DFT results

compound, symmetry, system, theory, remark, phonon mean free path (MFP) at which cumulative κ reaches 50% of the total [nm]
rhombohedral ZnInGaO4, "R3m, no. 160", "Sc atom occupying an In lattice site (Sc(In)), ordered structure, neutral defects at 1 × 10²⁰ cm⁻³, 300 K, RTA", PBEsol (partly with r²SCAN force constants) + T-matrix and Boltzmann transport, "the same calculation in r2SCAN missed its lab check; the real, disordered material conducts heat much less well", 180
monoclinic ZrO2, -, "In atom occupying a Zr lattice site (In(Zr)), BTE-RTA, T = 300 K, q = -1, n_def = 1e20 cm⁻³, carrier-phonon scattering not included", HSE06 (partly with r²SCAN force constants) + T-matrix and Boltzmann transport, the same calculation in r2SCAN missed its lab check on dopants that give free carriers; the defect's scattering is probably a little low; the host's anharmonic force constants fit less well than usual, 26